4H-SiC (P63mc) with Te on 1.56% of the Si sites (7.6×10²⁰ cm⁻³), periodic array of neutral dopants, site beside 4 C (hexagonal), at the undoped r2SCAN lattice, site symmetry 3m, no spin-orbit coupling / LAK on r2SCAN geometries (remark: not checked against measurements; another form is close in energy, and other methods may prefer it; one dopant per cell can't show mixed charge states) / number of mobile carriers per dopant in the bands of the host: 0.00
4H-SiC (P63mc) with a substitutional Sn concentration of 1.0×10²¹/cm³ (2.08% of Si lattice sites), periodic array of neutral dopants, site beside 4 C (hexagonal), at the undoped r2SCAN lattice, site symmetry 3m, no spin-orbit coupling / DFT-r2SCAN (remark: not checked against measurements; another form is close in energy, and other methods may prefer it) / number of mobile carriers per dopant in the bands of the host: 0.00
C-doped Si3Ge (P-4m2, 1.5×10²¹ cm⁻³, 4.17% of Si sites substituted), ordered alloy, periodic array of neutral dopants, site beside 4 Si, at the undoped r2SCAN lattice, site symmetry -42m, no spin-orbit coupling / TASK on r2SCAN geometries (remark: not checked against measurements; another form is close in energy, and other methods may prefer it) / number of mobile carriers per dopant in the bands of the host: 0.00
SnO2 (tetragonal, P42/mnm) with 6.25% Hf occupancy of the Sn site (1.7×10²¹ cm⁻³), periodic array of neutral dopants, at the undoped r2SCAN lattice, no spin-orbit coupling / LAK on r2SCAN geometries (remark: not checked against measurements) / number of mobile carriers per dopant in the bands of the host: 0.00
Si3Ge (P-4m2) with Sn on 0.694% of the Si sites (2.5×10²⁰ cm⁻³), ordered alloy, periodic array of neutral dopants, site beside 2 Si and 2 Ge, at the undoped r2SCAN lattice, site symmetry mm2, no spin-orbit coupling / LAK on r2SCAN geometries (remark: not checked against measurements; another form is close in energy, and other methods may prefer it) / number of mobile carriers per dopant in the bands of the host: 0.00
ZnO:Sn (P6₃mc) with [Sn] = 8.8×10²⁰ cm⁻³ (2.08% of Zn sites), periodic array of neutral dopants, at the undoped r2SCAN lattice, no spin-orbit coupling / LAK on r2SCAN geometries (remark: not checked against measurements; one dopant per cell can't show mixed charge states) / number of mobile carriers per dopant in the bands of the host: 0.00
InGaZnO4 (space group R3m) doped with 3.1×10²¹ cm⁻³ Sn on 25% of the Zn sites, crystal with Ga and Zn in separate layers, periodic array of neutral dopants, at the undoped r2SCAN lattice, no spin-orbit coupling / HSE06 on r2SCAN geometries (remark: not checked against measurements; one dopant per cell can't show mixed charge states) / number of mobile carriers per dopant in the bands of the host: 0.00
monoclinic β-Ga2O3 (C2/m) with 8.33% of the Ga atoms replaced by W (3.2×10²¹ cm⁻³), periodic array of neutral dopants, site beside 6 O, at the undoped r2SCAN lattice, site symmetry m, no spin-orbit coupling / HSE06 on r2SCAN geometries (remark: not checked against measurements; one dopant per cell can't show mixed charge states) / number of mobile carriers per dopant in the bands of the host: 0.00
Si3Ge (P-4m2) with Sn on 1.56% of the Ge sites (1.9×10²⁰ cm⁻³), ordered alloy, periodic array of neutral dopants, at the undoped r2SCAN lattice, no spin-orbit coupling / TASK on r2SCAN geometries (remark: not checked against measurements) / number of mobile carriers per dopant in the bands of the host: 0.00
3C polytype of SiC (F-43m) with germanium substituting for 3.7% of the carbon at a dopant density of 1.8×10²¹ cm⁻³, periodic array of neutral dopants, at the undoped r2SCAN lattice, no spin-orbit coupling / LAK on r2SCAN geometries (remark: not checked against measurements) / number of mobile carriers per dopant in the bands of the host: 0.00
ZnO (P63mc) with Se on 2.78% of the O sites (1.2×10²¹ cm⁻³), periodic array of neutral dopants, at the undoped r2SCAN lattice, no spin-orbit coupling / DFT-r2SCAN (remark: not checked against measurements) / number of mobile carriers per dopant in the bands of the host: 0.00
4H-SiC:Ga (P63mc, 1.56% of C sites, [Ga] = 7.6×10²⁰ cm⁻³), periodic array of neutral dopants, site beside 4 Si (hexagonal), at the undoped r2SCAN lattice, site symmetry 3m, no spin-orbit coupling / TASK on r2SCAN geometries (remark: not checked against measurements; another form is close in energy, and other methods may prefer it; one dopant per cell can't show mixed charge states) / number of mobile carriers per dopant in the bands of the host: 0.00
SiGe (F-43m) with C on 3.12% of the Ge sites (7.3×10²⁰ cm⁻³), ordered alloy, periodic array of neutral dopants, at the undoped r2SCAN lattice, no spin-orbit coupling / TASK on r2SCAN geometries (remark: not checked against measurements) / number of mobile carriers per dopant in the bands of the host: 0.00
InAs (F-43m) with B on 6.25% of the In sites (1.1×10²¹ cm⁻³), periodic array of neutral dopants, at the undoped r2SCAN+rVV10 lattice, no spin-orbit coupling / TASK on r2SCAN geometries (remark: not checked against measurements) / number of mobile carriers per dopant in the bands of the host: 0.00
4H-SiC (P63mc) with a substitutional In concentration of 1.0×10²¹/cm³ (2.08% of C lattice sites), periodic array of neutral dopants, site beside 4 Si (hexagonal), at the undoped r2SCAN lattice, site symmetry 3m, no spin-orbit coupling / HSE06 on r2SCAN geometries (remark: not checked against measurements; another form is close in energy, and other methods may prefer it; one dopant per cell can't show mixed charge states) / number of mobile carriers per dopant in the bands of the host: 0.00
4H-SiC (P63mc) with Bi on 1.56% of the Si sites (7.6×10²⁰ cm⁻³), periodic array of neutral dopants, site beside 4 C (quasi-cubic), at the undoped r2SCAN lattice, site symmetry 3m, no spin-orbit coupling / LAK on r2SCAN geometries (remark: not checked against measurements; another form is close in energy, and other methods may prefer it; one dopant per cell can't show mixed charge states) / number of mobile carriers per dopant in the bands of the host: 0.00